Computed values

monoclinic TiHfN$_2$Cl$_2$ (P2$_1$/m, No. 11), 2D slab, 1-layer-thick film / PBE+D3(BJ) / cleavage energy: 0.25 J/m2